## otherwise H-covered Si(111), reaction H2O(g) → OH* + H* (dissociative adsorption) at two neighbouring top atoms (bare Si and bare Si), 1.15 nm² cell
RPBE//r²SCAN+rVV10 results
remark: r2SCAN+rVV10 missed its lab check on barriers; a lower path may exist
activation barrier relative to the adsorbed state: 0.07 eV
transition state energy with respect to the isolated reactants: -0.43 eV
backward reaction barrier: 2.06 eV

## amorphous SiO2 with 4.1 OH per nm², reaction O-H* + Mo(MeCp)(CO)2(NO) → O-Mo(CO)2(NO)* + MeCpH (Mo(MeCp)(CO)2(NO) = dicarbonyl(methylcyclopentadienyl)(nitrosyl)molybdenum), 1.45 nm² cell
ωB97M-V//r²SCAN+rVV10 results
remark: r2SCAN+rVV10 missed its lab check on barriers; one patch of a glass that a learned potential made; the slab has a lower form
activation energy from the adsorbed state: 2.08 eV
TS energy relative to separated reactants: 0.74 eV